When BaCaTi2O6 (Amm2) (at 300 K) is calculated with r2SCAN, the κ_lat (a axis) is 6.4 W m-1 K-1, the lattice thermal conductivity along the b axis is 5.0 W m-1 K-1 and the lattice thermal conductivity along the c axis is 4.2 W m-1 K-1. We ran r2SCAN+U on CoTiTeO6 (P-31c) (at 300 K) and found that its κ_lat (a axis) is 7.0 W m-1 K-1, its lattice thermal conductivity along the b axis is 7.0 W m-1 K-1 and its lattice thermal conductivity along the c axis is 5.7 W m-1 K-1. When InAl2CrS6 (C2/c) (at 600 K) is calculated with r2SCAN, the κ_lat (a axis) is 1.9 W m-1 K-1, the lattice thermal conductivity along the b axis is 2.0 W m-1 K-1 and the lattice thermal conductivity along the c axis is 2.4 W m-1 K-1. When zinc-blende beryllium polonide (at 300 K) is calculated with r2SCAN, the lattice thermal conductivity is 49 W m-1 K-1, the k_L (no isotope scattering) is 49 W m-1 K-1, the lattice thermal conductivity at a grain size of 100 nm is 17 W m-1 K-1, the lattice contribution to the thermal diffusivity is 35 mm²/s, the volumetric heat capacity at constant volume is 1.40 MJ/(m³ K) and the mode-heat-capacity-weighted average anharmonic linewidth as a percentage of frequency is 0.61.